{"compound": "Rh8Co", "space_group": "I4/mmm", "method": "TM", "remark": "doubtful: the run may have ended in a false, metastable or unconverged electronic or spin state", "electronic DOS in a window of about ±0.2 eV centered on the Fermi energy [states/eV per atom]": 1.381}
{"compound": "FeCoNi3", "space_group": "R3m", "method": "GGA-PBEsol", "electronic DOS in a window of about ±0.2 eV centered on the Fermi energy [states/eV per atom]": 1.041, "DOS spin polarization near EF [%]": -64.06, "largest local spin magnetic moment μ_spin [μB]": 2.415}
{"compound": "NbSn2S6", "space_group": "C2/m", "system": "under uniaxial strain of +3% in the [001] direction, other dimensions fixed", "method": "DFT-LDA", "electronic DOS in a window of about ±0.2 eV centered on the Fermi energy [states/eV per atom]": 0.219}
{"compound": "ScCuPb", "space_group": "P-62m", "system": "-1.6% biaxial strain in the (10-10) plane", "method": "GGA-PBEsol", "electronic DOS in a window of about ±0.2 eV centered on the Fermi energy [states/eV per atom]": 0.194, "strain energy Es [meV per atom]": 5.016, "average in-plane stress (tensile positive) [GPa]": -2.498}
{"compound": "Sr2Zn3Al5", "space_group": "P-4m2", "system": "(110)-plane biaxial strain: +1.5%", "method": "LAK", "remark": "doubtful", "electronic DOS in a window of about ±0.2 eV centered on the Fermi energy [states/eV per atom]": 0.328}
{"compound": "PbGeSi", "space_group": "P-3m1", "system": "(0001)-plane biaxial strain: +2.4%", "method": "r²SCAN", "electronic DOS in a window of about ±0.2 eV centered on the Fermi energy [states/eV per atom]": 0.474, "average in-plane stress (tensile positive) [GPa]": 1.694}
{"compound": "WCo4Rh4", "space_group": "Cm", "system": "(100)-plane biaxial strain: -1%", "method": "GGA-PBEsol", "electronic DOS in a window of about ±0.2 eV centered on the Fermi energy [states/eV per atom]": 1.354, "DOS spin polarization near EF [%]": -25.93, "largest local spin magnetic moment μ_spin [μB]": 1.288, "average in-plane stress (tensile positive) [GPa]": -5.177}
{"compound": "rock-salt tantalum monocarbide", "system": "uniaxial strain ε = +0.8% along [110]", "method": "BLYP", "electronic DOS in a window of about ±0.2 eV centered on the Fermi energy [states/eV per atom]": 0.336, "⟨vF⟩ [10⁵ m/s]": 9.031, "strain energy Es [meV per atom]": 1.060, "σ (uniaxial, tension positive) [GPa]": 3.756}
{"compound": "CoW3", "space_group": "Fm-3m", "method": "AM05", "electronic DOS in a window of about ±0.2 eV centered on the Fermi energy [states/eV per atom]": 1.118, "⟨vF⟩ [10⁵ m/s]": 2.533, "DOS spin polarization near EF [%]": -12.19, "largest local spin magnetic moment μ_spin [μB]": 1.174}
{"compound": "Co2Ti3Ge4", "space_group": "C2/m", "method": "BEEF-vdW", "electronic DOS in a window of about ±0.2 eV centered on the Fermi energy [states/eV per atom]": 0.674}
{"compound": "NbS2 (niobium disulphide)", "space_group": "R-3m", "system": "(0001)-plane biaxial strain: -1.2%", "method": "rev-vdW-DF2", "electronic DOS in a window of about ±0.2 eV centered on the Fermi energy [states/eV per atom]": 0.592, "⟨vF⟩ [10⁵ m/s]": 4.370}
{"compound": "Sr2In6Cd", "space_group": "P-3m1", "method": "WC", "electronic DOS in a window of about ±0.2 eV centered on the Fermi energy [states/eV per atom]": 0.438}